Simulation summary

DFT-HSE06 predicts that Lu on Hf's site in HfO2 (Pca21) (charge +1, spin 1, about C1 symmetry, nucleus: Hf with 7 O at 2.02 to 2.18 Å, 3.13 Å from the atom with the most spin) (remark: a lower, rearranged state exists; the electron may be partly the host's own; the isotropic part lacks core polarization) has a ¹⁷⁷Hf HFC principal value A_ii (lowest in magnitude) of -13.6 MHz, a hafnium-177 hyperfine interaction tensor eigenvalue with the middle absolute value of -14.4 MHz and a largest-magnitude principal value of the ¹⁷⁷Hf hyperfine tensor of -15.0 MHz.